Calculated properties

Task: estimate the DFT-r2SCAN result for a Mg_{Sb} center in LiCu2SbSe4 in I-42m (sublattice concentration 1/4).
Answer: calculated gap between filled and empty levels 0.000 eV